Calculated properties

compound	symmetry	system	theory	remark	result
reaction chd* → cyclo[CH₂CHCHCHCHCH]* + H* on Mo(110) precovered with 3.6 PF₃ per nm²	-	1.12 nm² cell, chd: 1,3-cyclohexadiene	harmonic transition-state theory on r2SCAN+rVV10//rev-vdW-DF2	the same calculation in rev-vdW-DF2 missed its lab check on clean surfaces' barriers; may be too fast, as any rise to the separated fragments isn't counted	log10 of the forward rate constant in s⁻¹ (200 °C) 12.7; log10 of the forward rate constant in s⁻¹ (300 °C) 12.9; log10 of the forward rate constant in s⁻¹ (400 °C) 13.0
amorphous La2Si2O7	-	reaction Si-O + NH3 → Si-NH2 + H-O of one molecule with one Si-O bond, at one 1.64 Å bond picked for a low product, with the attacked Si bonded to 4 O, and the leaving O to 1 Si and 2 La at angles of 86° and 165° to the bond	PBE0-D3(BJ) on r2SCAN+rVV10 geometries	a learned potential made the glass	calculated gap of the cell at Γ (before the molecule comes) 6.68 eV; calculated gap of the cell at Γ (with the molecule beside it, before it reacts) 6.82 eV; calculated gap of the cell at Γ (at the transition state) 6.45 eV; calculated gap of the cell at Γ (in the product) 6.72 eV
cubic diamond (carbon)	-	point defect Cl_{C}, total spin moment of 3 μB in the 0 charge state and 2 μB in the -1 charge state	HSE06	the spin is unsure; such values missed their lab check	emission width at 0 K (electron capture at charge 0) 0.36 eV; emission width at 0 K (hole capture at charge -1) 0.36 eV
Cl-for-O substitution in amorphous Ga-Zn oxide with 2 Ga to every 1 Zn	-	per-site values, averaged	HISS + transition-state theory with r2SCAN prefactors	a learned potential made the glass; not checked against measurements; a lower hop is often missed; one hop doesn't show how mobile it is	log10 of the lowest-barrier hop's rate per second (charge +1, Cl moves to another place, at 100 °C) -13.1; log10 of the lowest-barrier hop's rate per second (charge +1, Cl moves to another place, at 250 °C) -5.6; log10 of the lowest-barrier hop's rate per second (charge +1, Cl moves to another place, at 400 °C) -1.4
hydroxylated α-cristobalite SiO₂(101) (single silanols, 4.9 OH/nm²)	-	C atom (in C10H10LaO3; bonded to H and 2 C; C-C 1.38 to 1.49 Å) of the adsorbed product of the step O-La(C5H5)2* + O3 → O-La(C5H5)(C5H5O3)* (earlier: LaCp3 binds at O-H and loses Cp as CpH), coverage 0.61 × 10¹⁴ cm⁻²	HSE06 ΔSCF on r2SCAN+rVV10 geometries	its lab check passed, but had no case like this; the product may have lower forms; less sure, as electrons probably drifted into a level that the hole pulls down	core-level C 1s binding energy (from the vacuum level of the adsorbate-free surface, calibrated to one measured line) 288.64 eV
amorphous In-Ga oxide (In:Ga = 1:1)	-	In atom (bonded to 6 O; 3.83 Å from the defect) at an O vacancy holding one H (charge +1; as H on metal; the missing O was bonded to 1 In and 2 Ga; nearest metals Ga at 1.6 Å, In at 2.2 Å, Ga at 2.8 Å, In at 3.4 Å and Ga at 3.6 Å)	HSE06 on r2SCAN geometries	such values missed their lab check, which had only other elements; a learned potential made the glass; includes a lasting rearrangement of the glass	quadrupole coupling C_Q of ¹¹⁵In 367 MHz
α-aluminum(III) oxide	-	(Zn_{Al} + Zn_{Al}) complex, charge -1, spin 1/2, about C1 symmetry, nucleus: Zn with 6 O at 1.92 to 2.16 Å, part of the defect, 2.08 Å from the atom with the most spin	PBEsol on HSE06 geometries	HSE06, which gave the structure, may spread the hole too far	quadrupole coupling eQVzz/h of ⁶⁷Zn 18.5 MHz; net spin on the atom (in its Voronoi cell) 0.092 electrons
aluminium nitride (AlN)	-	(Ti_{Al} + Zr_{Al}) complex, charge 0, spin 1, about Cs symmetry, nucleus: N with 2 Al at 1.83 Å, 1 Zr at 2.03 Å and 1 Ti at 2.10 Å, 2.1 Å from the atom with the most spin	HSE06	the ground state is unsure	net p spin on the atom (in its PAW sphere) 0.002 electrons
a-InGaZnO (In:Ga:Zn = 1:2:1)	-	In atom (bonded to 5 O; 3.08 Å from the defect) at an O vacancy (charge +2; the missing O was bonded to 1 In, 1 Ga and 1 Zn; nearest metals Ga at 1.9 Å, Zn at 2.1 Å, In at 3.0 Å, In at 3.1 Å and In at 3.4 Å)	LAK on r2SCAN geometries	such values missed their lab check, which had only other elements; a learned potential made the glass; the structure isn't a minimum in HSE06; includes a lasting rearrangement of the glass; the sign means little, as η is near 1	quadrupole coupling C_Q of ¹¹⁵In -185 MHz
MgF₂(110) facet	-	reaction Mg(OiPr)* + F* → Mg vacancy + MgF(OiPr)(g) at a top Mg atom (originally bonded to 5 F), cell area 1.58 nm²	rev-vdW-DF2//r2SCAN+rVV10	not checked against measurements	desorption energy of the etch product 5.67 eV
Bi_4 on single-layer MoTe₂	-	lowest-lying isomer found, unreacted with the support	PBEsol	the same calculation in r2SCAN+rVV10 missed its lab check	binding energy per atom against isolated adatoms (positive if bound) 2.03 eV; energy to detach one atom as an isolated adatom 3.30 eV; binding energy per atom against free atoms (positive if bound) 2.49 eV; energy to split into adsorbed clusters of 2 and 2 atoms 3.17 eV
non-crystalline InGaZnO₄	-	reaction Zn-O + H2S → Zn-SH + H-O of one molecule with one Zn-O bond, at one 1.97 Å bond picked for a low transition state and for a low product, with the attacked Zn bonded to 4 O, and the leaving O to 2 Zn and 2 In at angles of 84°, 113° and 166° to the bond, in the product	r2SCAN+rVV10	a learned potential made the glass; other bonds change too; the attacked bond doesn't fully break	Bader charge of the attacked Zn 1.29 e; Bader charge of the leaving O -1.32 e; Bader charge of the molecule's S -0.49 e; Bader charge of the transferred H 0.63 e
ligand redistribution WBr₅(g) + BCl₃(g) → WBr₄Cl(g) + BBrCl₂(g)	-	-	transition-state theory with Eckart tunneling on ωB97M-V//ωB97X-D3(BJ)	not checked against measurements; strong spin-orbit coupling is left out	log10 of the reaction probability per collision (100 °C, high-pressure limit) -8.4; log10 of the reaction probability per collision (200 °C, high-pressure limit) -7.9; log10 of the reaction probability per collision (300 °C, high-pressure limit) -7.6; log10 of the reaction probability per collision (400 °C, high-pressure limit) -7.4
cobalt disilicide (CoSi₂)	Fm3̄m	point defect Zn_{Si}, chemical-potential range limited by precipitation of the pure elements or by vacancies forming spontaneously, without other compounds as competing phases	optB86b-vdW on r2SCAN geometries	not checked against measurements	solution energy (Co-rich, Zn from bulk Zn) 0.53 eV; solution energy (Si-rich, Zn from bulk Zn) 1.20 eV
Ga atom inserted into amorphous Ru₄₆W₂₈N₂₆	-	largest interstitial voids as initial sites, relaxed, arithmetic mean over sites	RPBE on r2SCAN geometries	not checked against measurements; a learned potential made the glass; the glass settled further at some sites; an estimate, as the glass settled further at some sites	solution energy (against bulk Ga) 0.13 eV
near-interface O vacancy with both H and F added, for a-SiO₂ on a-InGaZnO₄	-	within non-crystalline InGaZnO₄, 2.2 Å from interface no. 1	HISS	one site in one model; not checked against measurements	binding energy (positive if bound) relative to a free H atom and a free F atom (Fermi level at the CBM of amorphous InGaZnO4) 7.30 eV
gaseous Pt(OH)(dmap)	-	name: (1-dimethylamino-2-propoxo)(hydroxo)platinum	binary-encounter-Bethe (BEB) theory on G0W0 levels//ωB97X-D3(BJ)	not checked against measurements	total electron-impact ionization cross section at 50 eV 26.9 Å²; total electron-impact ionization cross section at 70 eV 28.6 Å²; total electron-impact ionization cross section at 100 eV 28.1 Å²; total electron-impact ionization cross section at 200 eV 22.7 Å²; total electron-impact ionization cross section at 500 eV 13.5 Å²; total electron-impact ionization cross section at 1000 eV 8.25 Å²
a-InGaZnO (In:Ga:Zn = 2:3:1)	-	H atom (of a hydroxyl; nearest O at 0.978 and 2.13 Å; its O has In at 2.23 Å (which has 4 O), In at 2.28 Å (6 O), In at 2.40 Å (6 O)) at an O vacancy holding two H (charge +2; as one H on metal and a hydroxyl; the missing O was bonded to 2 In and 1 Ga; nearest metals Ga at 1.8 Å, In at 2.1 Å, In at 2.5 Å, Ga at 2.9 Å and Zn at 3.1 Å)	r2SCAN	such values missed their lab check, which had only other elements; a learned potential made the glass	quadrupole coupling C_Q of ²H 0.260 MHz; field-gradient asymmetry η 0.04
second intermediate for oxidative attack of aqueous Br₂ on the Al-As bond of the AlAs model cluster Al(OH)₂(H₂O)-AsH₂	-	3 further explicit waters, etchant at 1 mol/L, multistep oxidation; at this point: with the bond whole and no new group other than water on the metal after the oxidant has split	ωB97M-V/SMD//B3LYP-D4	-	Al-As Wiberg bond order (bond to the leaving group) 0.42; intrinsic atomic orbital charge on the central Al 1.41 e; intrinsic atomic orbital charge on the leaving As 0.52 e
hydroxylated wurtzite ZnO(0001) surface with 5.6 OH per nm² in bridge sites	-	surface Zn atom (bonded to 3 O, and to O of the adsorbate; 1.4 Å below the adsorbate-free surface's top heavy atom) beside the adsorbed product of the step O-SnMe(NMe2)2* + H2O → O-SnMe(NMe2)(OH)* + HNMe2 (earlier: SnMe(NMe2)3 binds at O-H and loses NMe2 as HNMe2), coverage 0.92 × 10¹⁴ cm⁻²	HSE06 ΔSCF on r2SCAN+rVV10 geometries	its lab check passed, but had no case like this; the slab has an unscreened polarization field; the slab's own field lowers the top's lines by roughly 0.2 eV against the substrate's; the product may have lower forms	core-level Zn 2p3/2 binding-energy shift (relative to the substrate's own line) 0.13 eV
HfO₂(1̄11) (monoclinic, fluorinated, F coverage 18.3 nm⁻²)	-	surface Hf atom (bonded to 4 F and 4 O; 2.2 Å below the adsorbate-free surface's top heavy atom; one of 2 alike) beside intact adsorbed acetone, coverage 0.76 × 10¹⁴ cm⁻²	PBEsol ΔSCF on r2SCAN+rVV10 geometries	its lab check passed, but had no case like this; the surface is metastable, as it has a lower form; its calibration, in a metal, may not carry over; a bond of the surface opens; less sure for a transition metal in a compound	core-level Hf 4f7/2 binding energy (from the vacuum level of the adsorbate-free surface, calibrated to one measured line) 24.16 eV
TaN	P-62m	dissolved Ge, rich limits set by the pure elements or spontaneous vacancies, ignoring other compounds	PBEsol on r2SCAN geometries	not checked against measurements; may not be converged with the cell's size; this route is in doubt	equilibrium activation energy of diffusion as an interstitial, from its most stable site (Ta-rich) 7.96 eV; equilibrium activation energy of diffusion as an interstitial, from its most stable site (N-rich) 10.65 eV
magnesium zinc selenide MgZnSe₂	P4̄m2	point defect Co_{Zn}, alloy with an ordered atomic arrangement	DD-RSH-CAM	this method missed its lab check	only stable charge 0.00 e
clean monoclinic ZrO₂(1̄11) surface	-	F atom (bonded to C; one of 6 alike) of intact adsorbed octafluorocyclobutane, coverage 0.75 × 10¹⁴ cm⁻²	HSE06 ΔSCF on r2SCAN+rVV10 geometries	its lab check passed, but had no case like this	core-level F 1s binding energy (from the vacuum level of the adsorbate-free surface, calibrated to one measured line) 694.43 eV